Computed values

DFT (r2SCAN) run on α-GaLiSiO4 finished: density = 3.45 g/cm³, energy above competing phases = -20 meV/atom, cohesive energy = 5.52 eV/atom
DFT (r2SCAN) run on NbCa2O4 [Cmmm] finished: density = 3.84 g/cm³, energy above competing phases = 155 meV/atom, cohesive energy = 6.14 eV/atom
DFT (r2SCAN) run on Dion–Jacobson layered perovskite Ta3Ba2CsO10 finished: density = 7.38 g/cm³, energy above competing phases = -7 meV/atom, cohesive energy = 6.74 eV/atom
hybrid DFT (HSE06) run on CuAuSnTe3 [Cc] finished: density = 6.83 g/cm³, energy above competing phases = 23 meV/atom
DFT (r2SCAN) run on Cu2CoMnS4 [I-4] finished: density = 4.27 g/cm³, energy above competing phases = 47 meV/atom, cohesive energy = 3.99 eV/atom, states at Fermi level = 0.44 per eV per atom
DFT (r2SCAN) run on BaSrIn2Sn2 [P63/mmc] finished: density = 5.72 g/cm³, energy above competing phases = 5 meV/atom, cohesive energy = 3.18 eV/atom, states at Fermi level = 0.29 per eV per atom
DFT (PBEsol) run on AuYGe [P6_3mc] finished: density = 9.78 g/cm³, states at Fermi level = 0.15 per eV per atom
r2SCAN+rVV10 run on GaFeBaO4 [C2] finished: density = 4.92 g/cm³, cohesive energy = 5.40 eV/atom